{"formula": "2H-MoTe2", "sg": "#194", "case": "bromine at the tellurium position (Br_{Te})", "xc": "hybrid DFT (HSE06)", "nearest-neighbour Br–Mo distance, charge state 0 [Å]": 2.59, "off-center distance of the Br dopant, charge state 0 [Å]": 0.18, "nearest-neighbour Br–Mo distance, charge state -1 [Å]": 2.66, "off-center distance of the Br dopant, charge state -1 [Å]": 0.19}